Relaxed structures from a DFT study of the aqueous cleavage of the Ge-H bond of GeH2(GeH3)-H (a cluster model of germanium) by HF2⁻ with NH4⁺; 3 further explicit waters, its parts already together

They can include metastable forms and fragments. Learned potentials proposed many of the starting structures.

The reactants' complex (2 F, 2 Ge, 17 H, 1 N and 3 O atoms, singlet), relaxed in B3LYP-D4 in a continuum of water:
25
pbc="F F F"
Ge 2.406 -0.991 1.269
Ge 0.254 -0.393 2.234
H -0.077 -1.346 3.403
F -2.475 0.576 -1.461
F -2.667 -1.655 -0.906
N 0.228 0.331 -1.971
O -0.048 -2.43 -1.229
O -1.748 2.374 0.383
O 0.951 2.417 -0.174
H 2.38 -2.455 0.78
H 2.763 -0.091 0.07
H 3.524 -0.859 2.324
H 0.281 1.047 2.786
H -0.873 -0.496 1.193
H -0.996 -2.264 -1.032
H -2.602 -0.622 -1.151
H -0.799 0.509 -1.961
H 0.604 0.459 -2.915
H 0.675 1.007 -1.313
H 0.339 -2.713 -0.387
H 0.369 -0.653 -1.663
H -1.88 1.969 1.254
H -2.065 1.695 -0.261
H 0.006 2.45 0.122
H 1.451 2.135 0.607

The products' complex (2 F, 2 Ge, 17 H, 1 N and 3 O atoms, singlet), relaxed in B3LYP-D4 in a continuum of water:
25
pbc="F F F"
Ge 0.099 1.398 -1.091
Ge 1.659 0.74 0.657
H -3.595 0.646 -0.303
F 0.225 1.003 2.122
F 3.058 0.384 -0.706
N -0.296 -2.474 -0.682
O 2.246 -1.9 -1.772
O -0.905 3.419 2.103
O -1.452 -0.915 1.369
H -0.199 0.203 -2.019
H 0.739 2.513 -1.946
H -1.235 1.921 -0.524
H 1.77 -0.707 1.154
H 2.529 1.795 1.355
H -4.112 0.162 -0.022
H -0.644 -1.836 0.076
H -0.281 -3.437 -0.33
H 0.664 -2.211 -1.012
H -0.943 -2.427 -1.477
H 2.889 -2.588 -1.545
H 2.624 -1.062 -1.405
H -1.238 3.505 1.197
H -0.491 2.524 2.118
H -0.884 -0.176 1.7
H -2.228 -0.479 0.983
